crystal & space group & theory & theoretical difference between the lowest direct and fundamental band gaps (E_dir − Eg) in DD-RSH-CAM [eV] \\
\hline
demicheleite-(Br) (bismuth sulfobromide) & Pnma, no. 62 & DD-RSH-CAM with spin-orbit coupling & 0.07 \\
LaTaO2F4 & I4/m & DD-RSH-CAM with spin-orbit coupling & 0.32 \\
cesium magnesium chloride (CsMgCl₃) & P6₃/mmc, no. 194 & DD-RSH-CAM with spin-orbit coupling & 0.00 \\
Bi₂YO₄Cl & P4/mmm, no. 123 & DD-RSH-CAM with spin-orbit coupling & 0.47 \\
PbBr2 & P-3m1 & DD-RSH-CAM with spin-orbit coupling & 0.11 \\
IrPTe & Pbca, no. 61 & DD-RSH-CAM with spin-orbit coupling & 0.06 \\
Mg₂PbI₆ & P3̄1m, no. 162 & DD-RSH-CAM with spin-orbit coupling & 0.08 \\
chalcopyrite ZnSiSb₂ & - & DD-RSH-CAM with spin-orbit coupling & 0.24 \\
potassium trichlorostannate (KSnCl₃) & Pnma, no. 62 & DD-RSH-CAM with spin-orbit coupling & 0.17 \\
ordered NaBr₀.₂Cl₀.₈ & I4/mmm, no. 139 & DD-RSH-CAM with spin-orbit coupling & 0.00 \\